Q: What does r²SCAN+rVV10 give for a top Hf atom (originally bonded to 6 F) carrying 1 H (the surface has 1 F fewer) on amorphous HfOF2 (1.39 nm² cell) (remark: one site of one small amorphous model)?
A: The Bader charge q of the hafnium atom is 2.83 e, the outward relaxation of the Hf atom is -0.10 angstrom, the shortest hafnium–surface bond length is 2.01 angstrom and the number of remaining Hf–surface bonds is 4.